r²SCAN gives LiNb8O10 in I41/amd an average atomic basin volume of lithium from Bader analysis of 3.1 Å^3, an average atomic basin volume of niobium from Bader analysis of 12.8 Å^3 and an average atomic basin volume of oxygen from Bader analysis of 13.0 Å^3.
r²SCAN predicts that BaSrZnO3 in Cmcm has an average atomic basin volume of barium from Bader analysis of 25.9 Å^3, an average atomic basin volume of strontium from Bader analysis of 17.1 Å^3, an average atomic basin volume of zinc from Bader analysis of 10.9 Å^3 and an average atomic basin volume of oxygen from Bader analysis of 17.7 Å^3.
r²SCAN predicts that Mo2Cr3B4 in P21/c has an average atomic basin volume of molybdenum from Bader analysis of 12.4 Å^3, an average atomic basin volume of chromium from Bader analysis of 8.7 Å^3 and an average atomic basin volume of boron from Bader analysis of 8.7 Å^3.
r²SCAN gives Zn5TeSe4 in I-4m2 an average atomic basin volume of zinc from Bader analysis of 15.1 Å^3, an average atomic basin volume of tellurium from Bader analysis of 37.6 Å^3 and an average atomic basin volume of selenium from Bader analysis of 31.3 Å^3.